{"compound": "amorphous SiO2 with 4.1 OH per nm²", "system": "HfCl4 adsorbed on a full inhibitor layer of dichlorodimethylsilane (bound by SiMe2Cl2 + H* → SiC2H6Cl* + HCl; 2.8 per nm²), 1.45 nm² cell, gas at 10 Pa", "method": "transition-state theory on ωB97M-V//r2SCAN+rVV10", "remark": "not checked against measurements; one patch of a glass that a learned potential made; the slab has a lower form; with estimated vibrations", "base-10 logarithm of the equilibrium fractional coverage of the intact adsorbate at 250 °C, without reactions": -7.9}